Calculated properties

1. amorphous phase of InGaZnO4 (270 K/ps quench), In atom (neighbours O at 2.00, 2.05 and 2.15 Å; nearest metal Zn at 3.01 Å; 1.62 Å from the defect) with the most spin in its sphere at an O vacancy (charge +1; the missing O was bonded to 1 In and 3 Zn; nearest metals In at 1.6 Å, Zn at 1.9 Å, Zn at 2.3 Å, Zn at 2.4 Å and Ga at 3.6 Å): LAK on r²SCAN geometries (remark: a learned potential made the glass; this form is never the stable one in HSE06) spin-up minus spin-down s-electron count in the atomic PAW sphere 0.072 electrons, p-orbital spin population in the atom's PAW sphere 0.081 electrons, d-projected spin population within the atomic PAW sphere 0.005 electrons